First-principles data

WHg2TlF6 in Immm, (001) surface, 9.7 Å film / r2SCAN / calculated VBM–CBM gap 0.0 eV
intermetallic Ru5Ni3 in P-6m2, hexagonal, (11-20)-oriented surface, 4.0 Å film / GAM (remark: doubtful: it includes the strain energy of another functional's geometry) / specific surface energy 2.9 J m⁻²
tin germanide SnGe3 in R3m, rhombohedral, neutral point defect Sn_{i}, 32-atom cell, Ge-rich / r2SCAN+rVV10 / ΔE_f 2.8 eV
hafnium sulfide Hf2S3 in C2/m, monoclinic, (010)-oriented surface, 10.6 Å film / WC (remark: doubtful: it includes the strain energy of another functional's geometry) / specific surface energy 0.8 J m⁻²
Cd4STe3 in Amm2, Se substituting for S, 1 in 4 / HSE06 / calculated widest band gap in the vicinity of the Fermi level 1.110 eV / calculated HOMO-LUMO energy gap ΔE_HL 1.110 eV
PbSn4SeTe4 in I4/mmm, tetragonal / rev-vdW-DF2 (remark: doubtful: it includes the strain energy of another functional's geometry) / formation energy from the elements -0.4 eV atom⁻¹
nickel boride NiB4 in R-3m, rhombohedral, (11-20)-oriented surface, 8.7 Å film / r2SCAN / E_vac − E_F 5.3 eV
Zr4NS in I41md, tetragonal, (100)-oriented surface, 7.9 Å film / PBEsol / specific surface energy 1.7 J m⁻²
rutile-type ruthenia, point defect Pd_{Ru}, 1 in 8 / r2SCAN / density of electronic states g(E) within roughly 0.4 eV on either side of the Fermi level 0.522 states/eV per atom
calcium yttrium selenide Ca6YSe8 in Fm-3m, cubic, neutral point defect H_{i}, 30-atom cell, from the pure elements / LDA (remark: doubtful: it includes the strain energy of another functional's geometry) / ΔE_f -0.6 eV
intermetallic CaMg3Zn in P21/m, monoclinic, (010)-oriented surface, 4.3 Å film / HSE06 / E_vac − E_F 3.1 eV
barium bismuth tantalum oxide Ba2BiTaO6 in R-3, rhombohedral, point defect Zn_{Ta}, 1 in 4 / HSE06 (remark: doubtful) / net spin magnetisation per cell 0.250 μB / largest on-site spin moment 0.019 μB
germanium(IV) oxide (GeO2) in I-42d, tetragonal, neutral point defect He_{i}, 24-atom cell / r2SCAN / maximum atomic displacement in the host lattice 0.046 Å
intermetallic Ni10HgAu in C2/m, monoclinic / AM05 / density of electronic states g(E) within roughly 0.4 eV on either side of the Fermi level 1.548 states/eV per atom / spin polarization around the Fermi energy -54.20 % / largest on-site spin moment 0.534 μB
V2AuS4 in Imm2 / PET-OMAD-S (machine-learned potential) / K_0 75 GPa
Ni2CoRu3Si4 in P2/m / MACE-MPA-0 (machine-learned potential) / formation energy from the elements -0.3 eV atom⁻¹